First-principles data

r²SCAN run on low-density amorphous InGaZnO₄ (4.75 g/cm³), In atom (bonded to 5 O; to 6 O without the defect; 2.72 Å from the defect) at an O vacancy holding one H (charge +1; as H on metal; the missing O was bonded to 2 In and 1 Ga; nearest metals Ga at 1.8 Å, In at 2.3 Å, In at 2.7 Å, Zn at 3.2 Å and In at 3.5 Å) (remark: not checked against measurements; a learned potential made the glass; without the cell's charged background, about 0.2 eV higher per unit of positive charge; with the core hole its sign may differ) finished: initial-state In 1s core-level binding energy shift relative to the In average in the defect-free film = 0.16 eV, In 1s BE shift (initial state only, same atom, defective minus pristine) = 0.34 eV